triclinic ZnAu2(CN)8·8H2O (P-1)
functional: r²SCAN+rVV10
⟨q_Bader⟩(Zn): 1.45 e
⟨q_Bader⟩(Au): 0.87 e
⟨q_Bader⟩(C): 0.93 e
⟨q_Bader⟩(O): -1.26 e
⟨q_Bader⟩(N): -1.35 e
⟨q_Bader⟩(H): 0.64 e

triclinic CoCrPaO6 (P-1)
functional: r²SCAN+U
⟨q_Bader⟩(Co): 1.47 e
⟨q_Bader⟩(Cr): 2.13 e
⟨q_Bader⟩(Pa): 2.99 e
⟨q_Bader⟩(O): -1.10 e

orthorhombic PdGa6 (Cmcm)
functional: DFT (r2SCAN)
⟨q_Bader⟩(Pd): -0.82 e
⟨q_Bader⟩(Ga): 0.14 e

ScFeCoSi2 (I-4m2)
functional: DFT (r2SCAN)
⟨q_Bader⟩(Sc): 1.65 e
⟨q_Bader⟩(Fe): -0.64 e
⟨q_Bader⟩(Co): -0.79 e
⟨q_Bader⟩(Si): -0.11 e

tetragonal Y5Rh4Cu (P4/mmm)
functional: DFT (r2SCAN)
⟨q_Bader⟩(Y): 1.60 e
⟨q_Bader⟩(Rh): -1.67 e
⟨q_Bader⟩(Cu): -1.30 e

rhombohedral Rb2GeTe3O12 (R-3m)
functional: DFT (r2SCAN)
⟨q_Bader⟩(Rb): 0.91 e
⟨q_Bader⟩(Ge): 2.63 e
⟨q_Bader⟩(Te): 3.51 e
⟨q_Bader⟩(O): -1.25 e

orthorhombic BaAg4S3 (Cmcm)
functional: DFT (r2SCAN)
⟨q_Bader⟩(Ag): 0.32 e
⟨q_Bader⟩(Ba): 1.50 e
⟨q_Bader⟩(S): -0.93 e

alpha-GaGeTe
functional: r²SCAN+rVV10
⟨q_Bader⟩(Ga): 0.56 e
⟨q_Bader⟩(Ge): -0.07 e
⟨q_Bader⟩(Te): -0.50 e

tetragonal BaCu6Si2 (P4/mmm)
functional: DFT (r2SCAN)
⟨q_Bader⟩(Ba): 1.30 e
⟨q_Bader⟩(Cu): -0.10 e
⟨q_Bader⟩(Si): -0.35 e

monoclinic K5H3Br2 (C2/m)
functional: r²SCAN+rVV10
⟨q_Bader⟩(K): 0.80 e
⟨q_Bader⟩(H): -0.78 e
⟨q_Bader⟩(Br): -0.84 e

cubic YScIr4 (F-43m)
functional: DFT (r2SCAN)
⟨q_Bader⟩(Y): 1.74 e
⟨q_Bader⟩(Sc): 1.66 e
⟨q_Bader⟩(Ir): -0.85 e

NbIr2Cu (I4/mmm)
functional: DFT (r2SCAN)
⟨q_Bader⟩(Nb): 1.59 e
⟨q_Bader⟩(Ir): -0.86 e
⟨q_Bader⟩(Cu): 0.13 e

orthorhombic Tl2MgBrCl3 (Immm)
functional: r²SCAN+rVV10
⟨q_Bader⟩(Tl): 0.77 e
⟨q_Bader⟩(Mg): 1.73 e
⟨q_Bader⟩(Br): -0.78 e
⟨q_Bader⟩(Cl): -0.83 e

rhombohedral Pt3ZnB (R-3m)
functional: DFT (r2SCAN)
⟨q_Bader⟩(Pt): -0.40 e
⟨q_Bader⟩(Zn): 0.69 e
⟨q_Bader⟩(B): 0.50 e

tetragonal MgTiCu4Zn2 (P4/mmm)
functional: DFT (r2SCAN)
⟨q_Bader⟩(Mg): 1.60 e
⟨q_Bader⟩(Ti): 1.37 e
⟨q_Bader⟩(Cu): -0.67 e
⟨q_Bader⟩(Zn): -0.14 e

tetragonal Na2CaBiH (P4/mmm)
functional: DFT (r2SCAN)
⟨q_Bader⟩(Na): 0.80 e
⟨q_Bader⟩(Ca): 1.38 e
⟨q_Bader⟩(Bi): -2.13 e
⟨q_Bader⟩(H): -0.85 e

hexagonal AgZn3 (P63/mmc)
functional: DFT (r2SCAN)
⟨q_Bader⟩(Ag): -0.38 e
⟨q_Bader⟩(Zn): 0.13 e

La7As5Te (Cmcm)
functional: r²SCAN+rVV10
⟨q_Bader⟩(La): 1.47 e
⟨q_Bader⟩(As): -1.77 e
⟨q_Bader⟩(Te): -1.49 e

orthorhombic ordered Zr0.25Ti0.75 (Pmmn)
functional: DFT (r2SCAN)
⟨q_Bader⟩(Zr): 0.10 e
⟨q_Bader⟩(Ti): -0.03 e

tetragonal ScPSe (P4/nmm)
functional: DFT (r2SCAN)
⟨q_Bader⟩(Sc): 1.72 e
⟨q_Bader⟩(P): -0.59 e
⟨q_Bader⟩(Se): -1.13 e

rhombohedral Ba3As2S8 (R-3m)
functional: r²SCAN+rVV10
⟨q_Bader⟩(Ba): 1.55 e
⟨q_Bader⟩(As): 1.26 e
⟨q_Bader⟩(S): -0.90 e

monoclinic In3AsSe3 (Cm)
functional: r²SCAN+rVV10
⟨q_Bader⟩(In): 1.02 e
⟨q_Bader⟩(As): -0.84 e
⟨q_Bader⟩(Se): -0.74 e

Sr6PdAg (P-31c)
functional: DFT (r2SCAN)
⟨q_Bader⟩(Sr): 0.87 e
⟨q_Bader⟩(Pd): -2.76 e
⟨q_Bader⟩(Ag): -2.44 e

YWO4Cl (C2/m)
functional: DFT (r2SCAN)
⟨q_Bader⟩(Y): 2.32 e
⟨q_Bader⟩(W): 3.00 e
⟨q_Bader⟩(O): -1.14 e
⟨q_Bader⟩(Cl): -0.76 e